Simulation summary

| Compound | Symmetry | System | Functional | Density of states within about 0.4 eV of the Fermi level [states/eV per atom] | Spin polarisation near the Fermi level [%] | Net spin moment of the cell [μB] | Largest spin moment on one atom [μB] |
|---|---|---|---|---|---|---|---|
| cubic MnRuCoSn | F-43m, no. 216 | neutral Ru on the Co site (Ru_Co), supercell size: 32 atoms | PBEsol | 0.694 | 68.38 | 31.63 | 3.162 |